When an O atom (bonded to C and Si, and to Si of the surface) of intact adsorbed SiMe3(OEt) on dried amorphous SiO2, with strained, exposed Si and 1.4 free OH per nm² (coverage 0.69 per nm²) is calculated with r2SCAN+rVV10 (remark: one small patch, and a learned potential made the glass; the surface is metastable, as it has a lower form), the internuclear distance of the oxygen-carbon bond is 1.49 Å, the internuclear distance of the oxygen-silicon bond is 1.75 Å, the length of the O-Si bond to the substrate is 1.81 Å and the z coordinate relative to the highest non-hydrogen atom of the slab without adsorbate is 0.1 Å.